Computed values

crystal	space group	theory	computed band gap [eV]
K7Mn2O6I3	P-6	DFT-r2SCAN	3.0